Pd5Pt (space group C2/m) by DFT-r2SCAN -> formation energy 0.0 eV per atom